r2SCAN+rVV10 run on pristine TiN (100) facet, surface N atom (bonded to 5 Ti, and to Si of the adsorbate; 0.1 Å above the adsorbate-free surface's top heavy atom) beside the adsorbed product of the step SiH3(NSi2H6) → SiH3* + NSi2H6*, at a coverage of 0.86/nm² (remark: the program warned about the relaxation's electronic state; the product may have lower forms) finished: d_min(N–Ti) = 2.23 Å, longest N–Ti bond length = 2.27 Å, length of the N-Si bond to the adsorbed species = 1.73 Å